vdW-DF-C09 predicts that orthorhombic RhPt₃ (space group No. 47) has an electronic DOS in a window of about ±0.2 eV centered on the Fermi energy of 1.842 states/eV per atom.
DFT (PBEsol) gives tetragonal Al₃NAs₂ (space group No. 119) (under 16 GPa) (remark: doubtful: two programs disagree under PBEsol) a Tr(κ_L)/3 at room temperature of 4.079 W/m·K, an in-plane (⊥ c) lattice thermal conductivity at room temperature of 5.274 W/m·K and a Tr(κ_L)/3 at room temperature with zero isotopic mass variance of 4.079 W/m·K.